Calculated properties

HSE06 gives CaGa2S4 in I4/m a theoretical E_gap of 4.09 eV. In experiments on CaGa2S4 (orthorhombic, Fddd), the band gap is 4.2 eV.

r²SCAN predicts that Mg2GeO4 in C2/m has an onset of the high-absorption region (α ≥ 10/μm) of 5.369 eV, a reflectance (589 nm) of 8.764 %, a refractive index at 589 nm of 1.841, an extinction coefficient at 589 nm of 0.000, a refractive index at 193 nm of 2.129 and an extinction coefficient at 193 nm of 0.297. As measured, Mg2GeO4 (spinel, Fd-3m) has a refractive index of 1.768 (at 589 nm).

r²SCAN predicts that ordered MgGe0.5Si0.5O3 in Cc (+2.4% uniaxial strain along [001]) has a cell volume per atom of 10.7 A^3/atom.

GGA-PBEsol gives Ni2AuIn in P4/mmm a cell volume per atom of 14.1 A^3/atom.

HSE06 gives HfTi4W5 in P4/mmm a cell volume per atom of 16.4 A^3/atom.

PET-OMat-S (machine-learned potential) gives La2FeGaC in P4/mmm a GH of 40.38 GPa, a Young's modulus (Voigt–Reuss–Hill average) of 103.9 GPa, a C11 of 148.3 GPa, a C12 of 32.31 GPa, a C13 of 34.73 GPa and a C33 of 249.4 GPa.

GGA-PBEsol predicts that ordered PbAl0.5Ga0.5SnH in P3m1 has a cell volume per atom of 20.5 A^3/atom.

HSE06 predicts that ordered Sr0.75Ca0.25O in Pm-3m has a theoretical direct gap Eg,dir of 4.841 eV.